With hybrid DFT (HSE06), we obtain for Ba2NF (P-3m1) a calculated energy band gap of 2.48 eV.